Task: estimate the r2SCAN result for ZrNa2Se3 (space group C2/m).
Answer: computed smallest direct gap 1.85 eV

Task: estimate the r²SCAN, from the Fermi surface result for eta2-AlCu.
Answer: mean intraband plasma frequency 6.71 eV